We ran HSE06 on orthorhombic Sc4As3Te (space group #65) and found that its density of states within about 0.2 eV of the Fermi level is 0.225 states/eV per atom. We ran rVV10 on monoclinic HgPtCl6 (space group #12) ([001] axis strained uniaxially by +1.5%) and found that its volume is 25.1 Å³ per atom. When tetragonal Sr3ZnIn2 (space group #123) is calculated with r2SCAN, the formation energy is -0.41 eV per atom. We ran HSE06 on rhombohedral In3B2P2Sb3 (space group #160) and found that its formation energy is 0.34 eV per atom. We ran LDA on tetragonal Mg2Sc2Ni (space group #139) (biaxially strained by -1% in the (001) plane) and found that its density of states within about 0.2 eV of the Fermi level is 0.595 states/eV per atom, its energy relative to the unstrained cell is 1.317 meV/atom and its mean in-plane stress, positive in tension is -0.908 GPa. We ran HSE06 on orthorhombic ordered PbSe0.8Te0.2 (space group #71) and found that its computed band gap is 0.58 eV. When orthorhombic TiO2 (space group #33) ([010] axis strained uniaxially by +1%) is calculated with Buckingham (force field), the energy relative to the unstrained cell is 0.119 meV/atom and the uniaxial stress, positive in tension is 0.154 GPa. We ran r2SCAN on TiVIr2O8 (space group Immm) and found that its density is 8.121 g/cm³, its mean distance to the nearest neighbour is 1.945 Å, its lattice constant a is 6.094 Å, its lattice constant b is 6.398 Å, its lattice constant c is 6.411 Å and its mean distance from the Ti site to its 6 nearest neighbours is 1.967 Å. We ran optB88-vdW on tetragonal Mg2LaInSi (space group #107) and found that its density of states within about 0.2 eV of the Fermi level is 0.621 states/eV per atom. When tetragonal Cd2SnSiP4 (space group #82) (biaxially strained by +2.4% in the (110) plane) is calculated with mBEEF, the volume is 24.1 Å³ per atom. We ran r2SCAN on hexagonal AuCrO2 (space group #194) (remark: not the ground state) and found that its computed band gap is 1.23 eV. We ran r2SCAN on tetragonal KLiZnSe2 (space group #119) and found that its mean electron effective mass is 0.22 electron masses. When In2GaAlP4 (space group P-4m2) is calculated with r2SCAN (remark: without LO-TO splitting), the highest zone-center phonon frequency is 430 cm⁻¹. When orthorhombic PtZn2Cu (space group #65) is calculated with HSE06, the computed band gap is 0.00 eV. When rhombohedral KLi2As (space group #160) is calculated with B3LYP, the volume is 26.0 Å³ per atom. We ran PET-MAD-S 1.6+D3(BJ) (machine-learned potential) on rhombohedral LiRhSe2 (space group #160) and found that its elastic constant C44 is 1.60 GPa and its Poisson's ratio (Hill average) is 0.399.